Calculated properties

Compound; Space group; Theory; Calculated band gap [eV]
Cd3Zn3S2Se4; P3m1; rev-vdW-DF2; 0.5
TaV2SiC4; P3m1; DFT (PBEsol); 0.0
Sc-Ru-Ga compound Sc3Ru2Ga; P4/mmm; PBEsol+DMFT; 0.0
SrAs2O6; P-31m; BLYP; 2.9